the Ta-Ti-Nb-Au compound TaTiNbAu in P4mm was studied in r²SCAN, where its heat of formation equals -0.2 eV atom⁻¹.
Within LDA, the Ba-Ca-Mg-La compound BaCaMg6La4 in I4/mmm (remark: doubtful: it includes the strain energy of another functional's geometry) is found to have a heat of formation of 0.0 eV atom⁻¹.
the La-Pt-Zn compound La2Pt2Zn in Immm was studied in SevenNet-0 (machine-learned potential) (remark: doubtful: it relaxed to a cell whose proportions differ from the given one's by over 8%), where its isotropic shear modulus μ (Hill approximation) equals 12.14 GPa, its Hill-averaged Young's modulus equals 34.78 GPa, its Poisson's ratio (Voigt–Reuss–Hill average) equals 0.433, its longitudinal sound velocity vl (polycrystalline) equals 3.134 km/s, its transverse acoustic velocity vT in polycrystalline form equals 1.079 km/s and its Debye characteristic temperature from elastic data equals 127.8 K.
Within HSEsol, NaYSeTe in I212121 (+0.8% biaxial strain in the (001) plane) is found to have a calculated E_gap of 2.9 eV.
Within GW (G0W0 from r²SCAN), the beryllium cadmium selenide BeCd2Se3 in P3m1 is found to have a calculated Eg^dir of 1.969 eV.
AgBC4PN3 in R3m was studied in GGA-PBEsol (remark: doubtful: the cell and its end members may not have kept one structure), where its AgBC4N4–AgBC4P4 mixing energy (P-43m endmembers as reference) equals -27.57 meV per atom.
Within HSEsol, the Nb-Mo compound Nb2Mo3 in R-3m (at 6 gigapascals) (remark: without LO-TO splitting) is found to have a highest optical phonon frequency at Γ of 270 cm^-1.
the Hf-Pt-Cu compound HfPt2Cu in I4/mmm was studied in GGA-PBEsol, where its lowest ω_opt(Γ) (< 0 if imaginary) equals 116.7 cm^-1.